Crystal & Space group & System & Functional & Remark & Result \\
\hline
monoclinic ZrO₂ & P2₁/c & substitutional Cl on the O site (Cl_O), on the O site with 3 Zr neighbours at a mean 2.09 Å, net spin 0 μB at charge +1 and 1 μB at charge 0 & DFT (r2SCAN) & - & configuration-coordinate difference ΔQ between the q = +1 and q = 0 equilibrium geometries 1.32 amu^½ Å; maximum ionic displacement between the +1 and 0 charge states 0.13 Å \\
Ti-N bond rupture in aqueous solution for the cluster Ti(OH)₃-NH₂ (model of the oxidized Ti nitride surface) attacked by HO₂⁻ with its O-O bond left intact & - & 3 further explicit waters, etchant at 1 mol/L, a path on which the metal first binds the new group & LC-ωPBE-D3(BJ)/SMD//B3LYP-D4 & this method missed its lab check; the metal has fewer neighbors than in many solids, so may react far more easily than its film; the metal may hold too few waters; ωB97M-V's barriers on metals are below measured ones & ΔG‡ at 25 °C (maximum rise in G from the reactants or any prior minimum) 24.1 kJ/mol; log₁₀(k_TST/s⁻¹) per bond (25 °C, [etchant] = 1 M) 8.6 \\
bare ruthenium (0001) substrate & - & loss peak (mostly the rock of CH3 bonded to N) in the infrared difference spectrum (after less before, reacting groups only, field normal to the surface, 20 cm-1 line width) of the step NMe2* → MeN=CH2* + H* (earlier: NMe2 is adsorbed alone), 1.0 nm² cell & r²SCAN+rVV10 & not checked against measurements; the product may have lower forms & IR intensity loss per cell (equivalent single line of the same peak height) 3.5 km/mol \\
TiI₄ adsorbate on Al-terminated Al₃Ti(110) bearing 17.1 H atoms nm⁻² & - & 1.4 nm² cell & rev-vdW-DF2 & the surface itself rearranges; the layer rearranges into a higher form than its reference, and a lower one may exist; an adsorbed state may be short-lived; it may split as it lands; the search may have missed a lower arrangement of the layer & shortest adsorbate-to-substrate Ti–Al bond distance 2.65 Å; shortest adsorbate-to-substrate I–Al bond distance 2.67 Å; r_max(Ti–I), adsorbate-internal bonds 2.97 Å \\